Computed values

Compound & Space group & System & Functional & Result & expt. \\
\hline
aluminum arsenide (AlAs) & - & (110) slab, 8.1 Å film & r2SCAN & ionization potential 5.66 eV & AlAs (F-43m): ionisation energy = 6 eV \\
RbNaHI & P4mm & - & PBE & a-axis lattice constant 4.335 Å; c 7.442 Å; density 2.806 g/cm^3; average nearest-neighbor distance 2.681 Å; shortest nearest-neighbor distance 2.194 Å & - \\
hexagonal lanthanum iridium germanide (LaIr3Ge2) & P6/mmm & point defect Vac_Ge^{0}, 36-atom cell, from the pure elements & r2SCAN & defect formation energy 2.22 eV & - \\
monoclinic ordered Zr0.5Ti0.5S2 & P21/m & (010) slab, 7.3 Å film & HSE06 & ionization potential 6.50 eV & - \\
tetragonal ordered Ga0.2Al0.8P & I-4m2 & (100) slab, 3.9 Å film & PBE & average nearest-neighbor distance 2.301 Å; film thickness measured between the outermost atomic centers 2.537 Å; shortest nearest-neighbor distance 2.298 Å & - \\
monoclinic TaWCN & Cm & - & r2SCAN+rVV10 & calculated band gap 0.00 eV & - \\
W & - & (001) surface slab, about 8 Å thick & PBEsol & a-axis lattice constant 5.036 Å; unit-cell edge length b 5.036 Å; average nearest-neighbor distance 2.514 Å; distance between the outermost atomic planes 7.228 Å & - \\
ScOs2 & P63/mmc & Zr substituting for Sc, 8.33% Zr & r2SCAN & a-axis lattice constant 5.175 Å; c 8.572 Å; mean distance between the dopant and its 16 nearest neighbours 3.083 Å; atomic volume change ΔΩ/Ω_0 0.112 % & - \\
GeSi9 & Cm & - & HSE06@PBE & calculated band gap 1.07 eV & - \\
orthorhombic ordered W0.6Mo0.4 & Fmmm & (010) slab, 6.7 Å film & PBEsol & electron work function 4.90 eV & - \\
monoclinic Na2ZnGeO4 & C2/m & (010) slab, 7.6 Å film & HSE06@PBE & calculated band gap 2.98 eV & - \\
tetragonal yttrium nickel silicide (YNi2Si2) & I4/mmm & (100) slab, 4.0 Å film & r2SCAN & electron work function 4.33 eV & - \\